Calculated properties

According to LC-ωPBE-D3(BJ)/SMD//B3LYP-D4 with no outer waters and a literature proton hydration energy, the formation of neutral [Ce(C2H4NO2)2(OH)(H2O)3] plus H2O and H⁺ from the [Ce(C2H4NO2)2(H2O)5]⁺ cation in water (ligand, in any protonation state: glycinate) (remark: the same calculation in ωB97M-V/SMD missed its lab check; the method's mean absolute error on like measurements is 4.1 log units) has a negative base-10 logarithm of the acid dissociation constant at 25 °C of 12.6.
According to PBE0-D3(BJ)/SMD//B3LYP-D4 with 12 explicit outer waters, the dissociation equilibrium [Co(C3H4N2)2(H2O)4]²⁺ ⇄ H⁺ + [Co(C3H4N2)2(OH)(H2O)2]⁺ + H2O in aqueous medium (ligand, in any protonation state: imidazole) (remark: the same calculation in ωB97M-V/SMD missed its lab check; the method's mean absolute error on like measurements is 2.2 log units) has a negative base-10 logarithm of the acid dissociation constant at 25 °C of 6.0.
At the DLPNO-CCSD(T)/CBS//B3LYP-D4 plus ωB97M-V/SMD solvation with no outer waters and a literature proton hydration energy level, the aqueous equilibrium [Hf(C2H3O2)(OH)(H2O)4]²⁺ + H2O ⇌ [Hf(C2H3O2)(OH)2(H2O)4]⁺ + H⁺ (ligand, in any protonation state: acetate) (remark: the same calculation in ωB97M-V/SMD missed its lab check; the method's mean absolute error on like measurements is 4.4 log units) shows a negative base-10 logarithm of the acid dissociation constant at 25 °C of 3.0.
According to ωB97M-V/SMD//B3LYP-D4 with 12 explicit outer waters, the aqueous equilibrium [Cu(C10H12N2O8)]²⁻ + H2O ⇌ [Cu(C10H12N2O8)(OH)]³⁻ + H⁺ (ligand, in any protonation state: ethylenediaminetetraacetate) (remark: this method missed its lab check; the method's mean absolute error on like measurements is 1.6 log units) has a negative base-10 logarithm of the acid dissociation constant at 25 °C of 9.8 and a standard reaction Gibbs energy at 25 °C of 55.7 kJ mol⁻¹.
At the r2SCAN-D4/SMD//B3LYP-D4 with 12 explicit outer waters level, the aqueous equilibrium [Zr(C3H2O4)2(H2O)4] ⇌ [Zr(C3H2O4)2(OH)(H2O)2]⁻ + H2O + H⁺ (ligand, in any protonation state: malonate) (remark: the same calculation in ωB97M-V/SMD missed its lab check; the method's mean absolute error on like measurements is 2.6 log units) shows a negative base-10 logarithm of the acid dissociation constant at 25 °C of 0.8.
According to ωB97M-V/SMD//B3LYP-D4 with 12 explicit outer waters, the formation of neutral [La(C2H5O7P2)(H2O)5] plus H2O and H⁺ from the [La(C2H6O7P2)(H2O)6]⁺ cation in water (ligand, in any protonation state: 1-hydroxyethane-1,1-diphosphonate) (remark: this method missed its lab check; the method's mean absolute error on like measurements is 1.6 log units) has a negative base-10 logarithm of the acid dissociation constant at 25 °C of 7.4 and a standard reaction Gibbs energy at 25 °C of 42.2 kJ mol⁻¹.
At the ωB97M-V/C-PCM//B3LYP-D4 with no outer waters and a literature proton hydration energy level, the acid ionization [Sn(C6H4O2)(OH)2(H2O)2](aq) ⇌ H⁺(aq) + [Sn(C6H4O2)(OH)3(H2O)]⁻(aq) (ligand, in any protonation state: catecholate) (remark: the same calculation in ωB97M-V/SMD missed its lab check) shows a negative base-10 logarithm of the acid dissociation constant at 25 °C of 0.3.
At the LC-ωPBE-D3(BJ)/SMD//B3LYP-D4 with no outer waters and a literature proton hydration energy level, H⁺ dissociation from aqueous [AsO2(H3SiO4)(OH)]⁻ to form [AsO3(H3SiO4)]²⁻ (ligand, in any protonation state: silicate) (remark: the same calculation in ωB97M-V/SMD missed its lab check; the method's mean absolute error on like measurements is 4.1 log units) shows a negative base-10 logarithm of the acid dissociation constant at 25 °C of 13.5.